Simulation summary

Pt6CuLiO8 in Pm-3 was studied in r2SCAN, where its volume equals 11.4 Å³ per atom.